First-principles data

Within HSE06, neutral antisite aluminum on the copper sublattice (13-fold site) in Al4Cu2AgIr [P3m1, trigonal] (32-atom supercell) is found to have a density of states within about 0.4 eV of the Fermi level of 0.194 states/eV per atom.
Measurements on NiSO4 (Cmcm) find an ordered moment of 2.1 μB (orthorhombic, for Ni, 4.2 K). NiSO4 [Cmcm, orthorhombic] was studied in M06-2X (remark: not the ground state), where its theoretical widest gap near the Fermi level equals 9.533 eV, its theoretical gap between filled and empty levels equals 9.533 eV and its largest spin moment on one atom equals 1.816 μB.
Within PBEsol, Zr5Se8 [R-3m, rhombohedral] is found to have a formation energy of -1.4 eV/atom.
Within r2SCAN, silicon-site antimony in Mn5Si3 [P6_3/mcm, hexagonal] (16.7% Sb doping) (remark: doubtful: the cells may be in different spin or electronic states, so their differences needn't come from the stated change) is found to have a density of states within about 0.4 eV of the Fermi level of 0.438 states/eV per atom and a net spin moment of the cell of 28.71 μB.
Within HSE06, Ga6AgSr [P4/mmm, tetragonal] is found to have a volume of 21 Å³/atom.
Within PBEsol, FeMnYSi2 [I-4m2, tetragonal] (remark: without LO-TO splitting) is found to have a highest zone-center phonon frequency of 419 cm-1.
Within BEEF-vdW, Cu5Pt [C2/m, monoclinic] is found to have a density of states within about 0.4 eV of the Fermi level of 0.338 states/eV per atom.
Within PET-OMat-S (machine-learned potential), the (110) surface of TiV2Cr [P4/mmm] (4.1 Å film) is found to have a surface energy of 2.2 J/m2.
ZrTiCN [R3m, rhombohedral] was studied in PBEsol+DMFT, where its largest lasting moment of a d shell in the paramagnet equals 0.070 μB and its largest instantaneous moment of a d shell equals 1.472 μB.
Within optPBE-vdW, Mg2MnSe3 [Imm2] (remark: not the ground state) is found to have a largest spin moment on one atom of 4.292 μB.
In the lab, MoVO5 (P4/n) shows a = 6.608, c = 4.265 Å. MoVO5 [P4/n, tetragonal] was studied in r2SCAN+rVV10 (remark: doubtful), where its lattice constant c equals 4.148 Å.
AuRu2Y3(110) surface [P4/mmm, tetragonal] (9.6-Å-thick slab) was studied in PBEsol, where its work function equals 3.6 eV.
A neutral platinum vacancy defect (next to 4 Ga and 8 Pt) in GaPt6Hf [P4/mmm, tetragonal] (32-atom supercell) was studied in HSE06, where its density of states within about 0.4 eV of the Fermi level equals 0.346 states/eV per atom.
Within optB88-vdW, ZnAuGe [F-43m, cubic] (remark: doubtful: it includes the strain energy of another functional's geometry) is found to have a formation energy of 0.0 eV/atom.
ordered Ge0.5Si0.5O2(010) surface [Cmmm, orthorhombic] (12.3-Å-thick slab) was studied in GW (G₀W₀@r2SCAN), where its theoretical smallest direct gap equals 5.796 eV.
Within EAM (force field), Pt2Ni3Co3Fe6 [Amm2, orthorhombic] is found to have a transverse speed of sound in a polycrystal of 2.437 km/s and an elastic Debye temperature of 361.2 K.